Calculated properties

| compound | symmetry | case | theory | remark | result |
|---|---|---|---|---|---|
| CaGaN | #129 | - | DFT-PBEsol | - | ρλ along the c-axis 71.01 10⁻¹⁶ Ω m² |
| AlB2-type ZrB2 | P6/mmm | - | HISS | - | electronic density of states near the Fermi level (within about 0.2 eV) 0.079 states/eV per atom |
| B₂Al₂PAs₃ | #8 | - | M06-SX | - | calculated band gap E_g 1.08 eV |
| LiRh₂In | #225 | - | DFT-HSE06 | - | electronic density of states near the Fermi level (within about 0.2 eV) 0.448 states/eV per atom; Fermi-surface average of v_F 8.000 10⁵ m/s |
| Ti₂Sn | #194 | -3% (0001) biaxial strain | DFT (LDA) | - | electronic density of states near the Fermi level (within about 0.2 eV) 0.577 states/eV per atom; elastic strain energy 37.74 meV per atom; average in-plane stress (σ_xx + σ_yy)/2 (tensile > 0) -11.78 GPa |
| orthorhombic tin monosulfide | #62 | -3% (001) biaxial strain | DFT-r2SCAN | without LO-TO splitting | highest optical phonon frequency at Γ 300 1/cm |
| InAl₃Sb₄ | #25 | - | DFT-PBEsol | doubtful | orientationally averaged electronic relative permittivity ε_r,∞ 13.05; long-wavelength refractive index n_∞ averaged over polarisation directions 3.612 |
| CuAgB2S2Se2 | C2 | +1.6% biaxial strain in the (010) plane | PET-OMat-S (machine-learned potential) | - | mean atomic volume 16.9 A^3/atom |
| InAl₂P₂Sb | #44 | - | PBE0-1/3 | - | calculated band gap E_g 2.10 eV |
| Mg₂BeS₃ | #9 | - | DFT-PBEsol | - | calculated band gap E_g 3.21 eV |
| VMnAl₂ | #216 | -1% axial strain in the [110] direction | DFT-HSE06 | without LO-TO splitting | highest optical phonon frequency at Γ 436 1/cm |
| Ag2Sb | C2/c | - | HISS | - | electronic density of states near the Fermi level (within about 0.2 eV) 0.360 states/eV per atom |